First-principles data

## dolomite-type BaB2TiO6 in R-3, rhombohedral
PBEsol results
formation enthalpy: -2.88 eV/atom

## AgLiHgSiSe4 in I-4, tetragonal
Hartree-Fock+SOC results
minimum optical phonon frequency ω_min at the Γ point (imaginary modes negative): 38.52 cm^-1

## NaAlSbH in R3m, rhombohedral
PBEsol results
formation enthalpy: -0.21 eV/atom

## Fr2KYBr6 in Fm-3m
PBEsol results
remark: doubtful
hole conductivity effective mass (directional harmonic mean): 1.705 mₑ